DFT (r2SCAN) run on Hf11Nb5N16 [Cm, No. 8], neutral missing N atom finished: change in total supercell magnetisation on introducing a vacancy = 0.00 μ_B
DFT (r2SCAN) run on Pb10Ir6O27 [R3m, No. 160], neutral missing O atom finished: change in total supercell magnetisation on introducing a vacancy = 0.00 μ_B